Computed values

We ran PET-OMAD-S (machine-learned potential) on ordered In0.5Ga0.5As0.75Sb0.25 [P3m1] (+0.8% uniaxial deformation along [1-100]) and found that its V/N is 27.0 Å3/atom.